compound & space group & theory & result \\
\hline
monoclinic Pr$_2$Br$_5$ & P2$_1$/m & r2SCAN+rVV10 & elastic modulus c$_{11}$ 39.3 GPa; elastic modulus c$_{12}$ 21.3 GPa; elastic modulus c$_{13}$ 19.3 GPa; elastic modulus c$_{22}$ 59.1 GPa; elastic modulus c$_{23}$ 23.9 GPa; elastic modulus c$_{33}$ 50.6 GPa \\
orthorhombic Sc$_2$ZrFe & Imm2 & r2SCAN + SOC & magnetocrystalline anisotropy K 0.23 MJ/m³; anisotropy energy E$_{ani}$ 0.12 meV per magnetic atom \\
monoclinic Ag$_2$CuNiF$_6$ & P2$_1$/c & r2SCAN+U & ΔH$_f$ -1.7 eV/atom \\
orthorhombic Ti$_3$Pd$_2$In$_3$ & Immm & DFT (r2SCAN) & incompressibility 116 GPa \\